Simulation summary

compound	symmetry	case	theory	remark	result	experimental value
Ba(OH)2	Cm	-	r²SCAN+rVV10	-	density 4.23 g/cm3; atomization energy per atom 4.43 eV per atom	Ba(OH)2 (phase not stated): density 4.5 g/cm³ (powder, relative density)
LiInF4	Pbcn	-	r²SCAN+rVV10	-	total magnetic moment per atom 0.00 μB/atom	-
ZnAl2Rh2O7	P6_3mc	-	DFT (r2SCAN)	-	elastic shear modulus 90 GPa; Young's modulus E 238 GPa	-
CaBi2	Cmcm	-	DFT-PBE	-	formation energy from the elements -0.55 eV per atom	-
CuScO2:Mg (N_Mg = 10^20.7 cm⁻³, T_growth = 1100 °C, anion share = 0.75, Cu share = 1)	-	-	HSE06 defect energies in mass-action equilibrium	in holes, at the solubility limit	log10 of the doping limit per cubic centimeter 19.34	-
Na2NiH6	Fm-3m	-	hybrid DFT (HSE06)	-	computed minimum direct band gap 4.89 eV	-
ScGaS3	P-3m1	-	r²SCAN+D4	-	mean atomic volume 21.7 Å^3/atom	-
Mn2OF2	P-3m1	-	r²SCAN+rVV10	-	mean atomic volume 11.5 Å^3/atom	-
NaSrErF6	P3	-	DFT (r2SCAN)	-	density 5.66 g/cm3; energy above the convex hull of competing phases 5 meV/atom	-
Li5Pt2	Cmmm	(110) facet	DFT-PBE	perhaps lowered by a distortion	γ_surf 0.63 J/m^2	-
GaOCl	Pca2_1	-	r²SCAN+rVV10	-	CBM effective mass 0.46 m_0	-
WS2, doped with 10^20.7 cm⁻³ Nb, grown at 1100 °C with anion share 1	-	-	r²SCAN	an upper limit	decimal logarithm of the compensation charge density in cm⁻³ 12	-
Pd2ZrSn	Fm-3m	(110) surface	DFT (r2SCAN)	-	vacuum work function 4.13 eV	-
CaThGe3	Pmma	(100) facet	DFT (r2SCAN)	-	γ_surf 0.89 J/m^2	-
Cu3Au-type PaIr3	-	(100) facet	DFT-PBE	-	γ_surf 2.54 J/m^2	-
LiCe2Os	Fm-3m	-	r²SCAN+rVV10	-	total magnetic moment per atom 0.27 μB/atom	-